Simulation summary

## Br6Cu2Mo [R-3], -2.4% biaxial strain in the (0001) plane
rVV10 results
electronic DOS in a window of about ±0.2 eV centered on the Fermi energy: 0.501 states/eV per atom
spin polarization near EF: 97.45 %
largest single-site spin moment (m_max): 1.781 Bohr magnetons
E(ε) − E(0): 6.865 meV/atom
mean biaxial stress (tension positive): -1.908 GPa

## CuNSr6 [C2/m]
r²SCAN+D3(BJ) results
electronic DOS in a window of about ±0.2 eV centered on the Fermi energy: 0.716 states/eV per atom

## PtW2 [I4/mcm], on the lattice of W2Co
AM05 results
electronic DOS in a window of about ±0.2 eV centered on the Fermi energy: 0.597 states/eV per atom

## FePdPt2 [P4/mmm]
r²SCAN+SOC results
remark: not the ground state
electronic DOS in a window of about ±0.2 eV centered on the Fermi energy: 0.712 states/eV per atom
largest single-site spin moment (m_max): 3.297 Bohr magnetons
maximum magnitude of the site-projected orbital moment: 0.050 Bohr magnetons

## InPdPtZr [F-43m]
GGA-PBEsol results
electronic DOS in a window of about ±0.2 eV centered on the Fermi energy: 0.621 states/eV per atom
average electron speed at the Fermi level: 4.471 10⁵ m/s
arithmetic mean of the Voigt and Reuss shear moduli: 32.35 GPa
isotropic Young's modulus in the Voigt–Reuss–Hill (VRH) scheme: 91.27 GPa
elastic modulus C11: 184.3 GPa
elastic modulus C12: 163.4 GPa

## orthorhombic BCr
GGA-PBEsol results
electronic DOS in a window of about ±0.2 eV centered on the Fermi energy: 0.664 states/eV per atom
average electron speed at the Fermi level: 3.432 10⁵ m/s

## CrIr [Pmma]
GGA-PBEsol results
electronic DOS in a window of about ±0.2 eV centered on the Fermi energy: 0.861 states/eV per atom
average electron speed at the Fermi level: 3.896 10⁵ m/s

## BiNi6V [P4/mmm], -3% biaxial strain in the (001) plane
HISS results
electronic DOS in a window of about ±0.2 eV centered on the Fermi energy: 0.408 states/eV per atom
E(ε) − E(0): 18.66 meV/atom
mean biaxial stress (tension positive): -8.996 GPa

## Au4HfMg2Zr [P4/mmm], on the lattice of Mg2HfZrRh4
GGA-PBEsol results
electronic DOS in a window of about ±0.2 eV centered on the Fermi energy: 0.420 states/eV per atom

## Ti4Zn [I4/mmm], +2.4% biaxial strain in the (100) plane
HSE results
electronic DOS in a window of about ±0.2 eV centered on the Fermi energy: 0.804 states/eV per atom
E(ε) − E(0): 14.66 meV/atom
mean biaxial stress (tension positive): 5.608 GPa

## NiV4 [C2/m], +3% biaxial strain in the (001) plane, other dimensions held
MS-B86bl results
electronic DOS in a window of about ±0.2 eV centered on the Fermi energy: 1.065 states/eV per atom

## CsIn2KPb2 [P4mm]
r²SCAN results
remark: doubtful
electronic DOS in a window of about ±0.2 eV centered on the Fermi energy: 0.175 states/eV per atom

## NbNi2 [P6/mmm]
LDA results
electronic DOS in a window of about ±0.2 eV centered on the Fermi energy: 1.315 states/eV per atom
average electron speed at the Fermi level: 3.248 10⁵ m/s

## In3Pd2 [P-3m1], -0.8% biaxial strain in the (0001) plane
HSE03 results
electronic DOS in a window of about ±0.2 eV centered on the Fermi energy: 0.246 states/eV per atom

## RhPt [P4/nmm]
r²SCAN results
electronic DOS in a window of about ±0.2 eV centered on the Fermi energy: 1.579 states/eV per atom
average electron speed at the Fermi level: 3.558 10⁵ m/s
arithmetic mean of the Voigt and Reuss shear moduli: 109.1 GPa
isotropic Young's modulus in the Voigt–Reuss–Hill (VRH) scheme: 289.2 GPa
elastic modulus C11: 449.7 GPa
elastic modulus C12: 171.5 GPa

## AuCa2Co3 [R-3m], +2% biaxial strain in the (10-10) plane
TM results
electronic DOS in a window of about ±0.2 eV centered on the Fermi energy: 0.680 states/eV per atom
spin polarization near EF: -55.25 %
largest single-site spin moment (m_max): 1.521 Bohr magnetons